1. pseudomorphically strained Ta thin film on an adsorbate-free cubic TaN(100) substrate: r2SCAN+rVV10 (remark: this method missed its lab check on wetting; depends on the slab's thickness, as the crystal is unstable; includes a change of the substrate itself; a soft, vacancy-free slab, unlike the real crystal) energy per atom to add monolayer 2 from the unstrained bulk metal -0.19 eV